Q: What does GGA-PBE give for a two-dimensional crystal of Mo3SeS5?
A: The mean NN distance is 2.426 angstrom, the distance between the outermost atomic planes is 3.290 angstrom, the unit-cell parameter a is 5.550 angstrom, the average distance between S and its 3 nearest neighbours is 2.412 angstrom and the average distance between Se and its 3 nearest neighbours is 2.543 angstrom.